First-principles data

Calculations on Zr$_4$Co$_7$Ge$_6$ in Im$\bar{3}$m, No. 229 (+1% uniaxial strain along [001], other dimensions held) with PBE yield a DOS within ~0.4 eV of E$_F$ of 0.544 states/eV per atom, an energy relative to the unstrained structure of 1.246 meV/atom and a stress along the uniaxial loading direction (positive for tension) of 2.744 GPa. Calculations on NbZr$_2$SiO$_8$ in I$\bar{4}$, No. 82 with PBEsol (remark: doubtful) yield a DOS within ~0.4 eV of E$_F$ of 0.311 states/eV per atom. Calculations on PbSi$_2$ in P3m1, No. 156 (on the lattice of SnSi2) with r2SCAN yield a DOS within ~0.4 eV of E$_F$ of 0.239 states/eV per atom. Calculations on Fe$_3$O$_5$ in Amm2, No. 38 (+1.5% shear strain between [010] and [100]) with PBE (remark: doubtful) yield a DOS within ~0.4 eV of E$_F$ of 0.727 states/eV per atom. Calculations on NbSi$_2$C$_3$ in P3m1, No. 156 with LDA (remark: doubtful: the average over energy may be far from the value at the Fermi level itself, and can even change the other way) yield a DOS within ~0.4 eV of E$_F$ of 0.308 states/eV per atom. Calculations on RuCo$_2$Ni$_2$Si$_{10}$ in I4mm, No. 107 with PBE yield a DOS within ~0.4 eV of E$_F$ of 0.290 states/eV per atom. Calculations on Nb$_7$MoN$_8$ in Pmm2, No. 25 (+2.4% biaxial strain in the (010) plane, other dimensions held) with rev-vdW-DF2 yield a DOS within ~0.4 eV of E$_F$ of 0.255 states/eV per atom. With PBEsol, we obtain for YNi$_4$B in P6/mmm, No. 191 (+3% uniaxial strain along [11-20], other dimensions held) a DOS within ~0.4 eV of E$_F$ of 0.590 states/eV per atom, an energy relative to the unstrained structure of 8.870 meV/atom and a stress along the uniaxial loading direction (positive for tension) of 7.718 GPa. With PBEsol, we obtain for In$_3$B$_5$N$_8$ in P3m1, No. 156 a DOS within ~0.4 eV of E$_F$ of 0.253 states/eV per atom. Calculations on CrTiCN in Cm, No. 8 (+0.75% biaxial strain in the (001) plane) with PBEsol yield a DOS within ~0.4 eV of E$_F$ of 0.388 states/eV per atom, a largest on-site spin moment of 1.759 μ_B, an energy relative to the unstrained structure of 1.793 meV/atom and a mean in-plane stress σ$_∥$ (positive = tensile) of 4.446 GPa. Calculations on VWN2 in P-6m2 with rSCAN yield a DOS within ~0.4 eV of E$_F$ of 0.347 states/eV per atom. Calculations on TaW$_3$S$_4$Se$_4$ in P3m1, No. 156 (-0.5% uniaxial strain along [1-100]) with r2SCAN yield a DOS within ~0.4 eV of E$_F$ of 0.186 states/eV per atom.